DFT results

| compound | symmetry | case | theory | E − E_VBM of occupied surface states [eV] | mean in-plane tensile surface stress [N/m] |
|---|---|---|---|---|---|
| rock-salt CsF | Fm-3m | (100) surface, ending in CsF over CsF | r2SCAN | 0.20 | 0.4 |